ScTiCo4 (F-43m, No. 216) | r²SCAN | E_f -0.14 eV/atom
Ag3TaS3Se (R3m, No. 160) | LDA | V/N 25.6 Å3/atom
K2AlGaTe4 (I-42m, No. 121) | HSE (remark: without LO-TO splitting) | maximum zone-center phonon frequency (no LO-TO splitting) 322 cm^-1
Hg4MgZnSe4Te2 (C222, No. 21) | GAM | elastic-constant Debye temperature T_D 155.4 K